1. MgPb₂S₂Se in P3̄m1, trigonal, (112̄0) surface plane, d_slab = 8.1 Å: HISS (remark: doubtful: it includes the strain energy of another functional's geometry) surface energy 0.23 J/m²
2. NPdTi₂ in R3̄m, rhombohedral, (112̄0) surface plane, d_slab = 4.4 Å: MACE-MPA-0 (machine-learned potential) surface energy 1.93 J/m²
3. NiPS in P2₁/c, monoclinic, (100) surface plane, d_slab = 11.0 Å: MACE-MPA-0 (machine-learned potential) surface energy 0.22 J/m²
4. Ag₃CuLa₄ in P4/mmm, tetragonal, (110) surface plane, d_slab = 7.8 Å: LDA (remark: doubtful: it includes the strain energy of another functional's geometry) surface energy 0.95 J/m²
5. TaTi in Cmmm, orthorhombic, (010) surface plane, d_slab = 8.0 Å: PET-OMat-S (machine-learned potential) surface energy 1.43 J/m²
6. Au₂BaGaSi in P4/nmm, tetragonal, (100) surface plane, d_slab = 6.8 Å: HSE06 (remark: doubtful: it includes the strain energy of another functional's geometry) surface energy 0.73 J/m²
7. BaGa4 in I4/mmm, (100) surface, 11.3 Å film: r2SCAN+SOC surface energy 0.76 J/m²
8. Ti2Ni2Zn3 in R-3m, (10-11) surface, 10.7 Å film: PBEsol surface energy 2.19 J/m²
9. O₃PdSr₂ in Immm, orthorhombic, (010) surface plane, d_slab = 8.0 Å: revTPSS (remark: doubtful: it includes the strain energy of another functional's geometry) surface energy 1.15 J/m²
10. HfSb2 in Pnnm, (010) surface, 3.7 Å film: HISS (remark: doubtful: it includes the strain energy of another functional's geometry) surface energy 0.83 J/m²
11. BiLaO₂Te in I4mm, tetragonal, (100) surface plane, d_slab = 4.0 Å: PBEsol surface energy 0.63 J/m²
12. AlInSe₂ in C2/c, monoclinic, (001) surface plane, d_slab = 12.3 Å: PBEsol surface energy 0.50 J/m²
13. La₂O₆U in P3̄m1, trigonal, (112̄0) surface plane, d_slab = 3.9 Å: BLYP surface energy 0.46 J/m²
14. Ti3MoC4 in C2/m, (010) surface, 7.6 Å film: HSE06 (remark: doubtful: it includes the strain energy of another functional's geometry) surface energy 3.58 J/m²
15. AgCu₂Ni in I4/mmm, tetragonal, (100) surface plane, d_slab = 9.3 Å: r2SCAN+rVV10 surface energy 1.91 J/m²
16. SSbSc₂ in Pnma, orthorhombic, (001) surface plane, d_slab = 13.1 Å: PBEsol surface energy 1.51 J/m²